| formula | space group | method | remark | energy of mixing from Cu2HgSnSe4 and Cu2HgSnS4 in the I-42m structure [meV/atom] |
|---|---|---|---|---|
| orthorhombic Cu2HgSnSe2S2 | Fmm2 | AM05 | doubtful: it includes the strain energy of another functional's geometry | 6.111 |
| Cu2HgSnSe3S | Cm | DFT (PBEsol) | - | 1.569 |